We ran rev-vdW-DF2 on κ-AlCo3C [Pm-3m] (remark: doubtful) and found that its DOS within ~0.2 eV of E_F is 0.510 states/eV per atom.